Calculated properties

MS2 run on NbCrAlC (space group P-6m2), +2.4% biaxial strain in the (11-20) plane, other dimensions held finished: calculated E_gap = 0.00 eV
HSE06@PBE run on MoS2SeTeW, 2D form, uniaxially strained by +0.8% along a shortest lattice vector (remark: doubtful) finished: ionization energy = 6.14 eV
GGA-PBE run on Ti2NbN3 (space group Immm), -2% biaxial strain in the (100) plane (remark: doubtful: the cell may not be fully relaxed) finished: mean NN distance = 2.112 Å, shortest N–neighbor distance in the first coordination shell = 2.112 Å, first-shell N bond distance (max.) = 2.194 Å
r²SCAN run on Ag3Hg2Zr3 (space group Pmm2, #25), external pressure of 8 GPa finished: calculated E_gap = 0.00 eV